First-principles data

formula & system & method & remark & widest N–Hf–N angle [degrees] \\
\hline
gaseous Hf(vinyl)(NMe2)3⁻ & doublet, anion of: tris(dimethylamido)(vinyl)hafnium & ωB97X-D3(BJ) & the ion is at best metastable & 111 \\